{"compound": "strontium palladium gold silicide (SrPdAuSi2)", "space_group": "I-4m2", "system": "uniaxial strain ε = +2.4% along [110]", "method": "vdW-DF2", "density of states within about 0.2 eV of the Fermi energy [states/eV per atom]": 0.467, "strain energy per atom [meV/atom]": 1.196, "stress along the uniaxial loading direction (positive for tension) [GPa]": 0.825}
{"compound": "GaAl2PAs2", "space_group": "P3m1", "system": "+1.2% biaxial strain in the (0001) plane", "method": "ωB97X", "calculated energy band gap [eV]": 6.39}
{"compound": "lithium calcium silver bromide (LiCa2AgBr6)", "space_group": "R3", "method": "sX-LDA", "calculated Eg^dir [eV]": 4.434}
{"compound": "indium gallium aluminum nitride (InGa3AlN5)", "space_group": "R3m", "method": "PBEsol", "transverse sound velocity vt of the polycrystalline aggregate [km/s]": 3.919, "θD from the mean sound velocity [K]": 568.3}
{"compound": "Mg2AgZn2Hg", "space_group": "C2/m", "system": "+2.25% biaxial strain in the (001) plane, other dimensions held", "method": "PBEsol", "density of states within about 0.2 eV of the Fermi energy [states/eV per atom]": 0.283, "mean in-plane stress σ∥ (positive = tensile) [GPa]": 3.719}
{"compound": "KRb3Br2Cl2F4", "space_group": "Amm2", "method": "SevenNet-l3i5 (machine-learned potential)", "polycrystalline shear modulus in the Voigt-Reuss-Hill approximation [GPa]": 5.25, "Hill Young's modulus EH [GPa]": 13.92, "highest Γ-point phonon frequency of the simulation cell [cm^-1]": 327.1, "energy relative to the composition-weighted average of KRb3Cl4F4 and KRb3Br4F4 in their Amm2 forms [meV/atom]": -9.411, "isotropic Poisson ratio (VRH)": 0.327, "polycrystalline longitudinal sound velocity [km/s]": 2.595}
{"compound": "GaAlB2N4", "space_group": "Cm", "method": "r2SCAN", "me* [mₑ]": 0.44}
{"compound": "Rb6OTe2", "space_group": "Fm-3m", "method": "WC", "remark": "doubtful: it includes the strain energy of another functional's geometry", "formation energy from the elements [eV per atom]": -1.02}
{"compound": "Zr2Ge", "space_group": "I4/mcm", "method": "TM", "atomic volume [Å³ per atom]": 19.7}
{"compound": "GaBNSb", "space_group": "P3m1", "system": "(0001) biaxial strain, ε∥ = +3.6%, ε⊥ = 0", "method": "PBEsol", "density of states within about 0.2 eV of the Fermi energy [states/eV per atom]": 0.152, "average Fermi velocity [10⁵ m/s]": 3.850, "unscreened plasma energy averaged over polarisation directions [eV]": 2.679, "Drude ħω_p (ab-plane component) [eV]": 3.015, "c-axis Drude plasma frequency [eV]": 1.833, "orientationally averaged ρλ figure of merit [10⁻¹⁶ Ω m²]": 38.26}
{"compound": "ZrCuNi3Ga intermetallic", "space_group": "R3m", "method": "WC", "remark": "doubtful: it includes the strain energy of another functional's geometry", "energy relative to the composition-weighted average of ZrNi4Ga and ZrCu4Ga in their F-43m forms [meV/atom]": -6.956}
{"compound": "Ag2In3", "space_group": "P-3m1", "method": "HSEsol", "atomic volume [Å³ per atom]": 22.1}